Calculated properties

ZnMgGe2O6 [#146] / GGA-PBE / elastic stiffness c13 76.13 GPa / elastic stiffness c33 255.7 GPa / elastic stiffness c44 49.28 GPa
Ni2CoSi6(100) slab [#139], 7.6 Å film / PET-OMAD-S (machine-learned potential) / surface energy γ 1.6 J/m²
wurtzite aluminium arsenide(10-10) slab, 7.0 Å film / HSE06@PBE / ionisation energy 5.8 eV; vs measured: AlAs (F-43m): ionisation energy = 6 eV
AlZnScO4 [#160] / LDA / arithmetic mean of the Voigt and Reuss shear moduli 73.96 GPa / Young's modulus E in the Hill approximation 197.6 GPa / elastic stiffness c11 305.1 GPa / elastic stiffness c12 152.1 GPa / elastic stiffness c13 141.8 GPa
w-aluminium nitride, neutral hydrogen at an interstitial site, 48-atom cell, N-rich / GGA-PBEsol / defect formation energy 2.7 eV
SnGeN2(010) slab [#46], 3.8 Å film / GGA-PBE (remark: doubtful: it includes the strain energy of another functional's geometry) / surface energy γ 1.0 J/m²
Ga5InP6 [#8] / r²SCAN / computed E_g^dir 1.853 eV
Au2Sr [#191], neutral interstitial gold, 36-atom cell, Sr-rich / GGA-PBE / defect formation energy 1.7 eV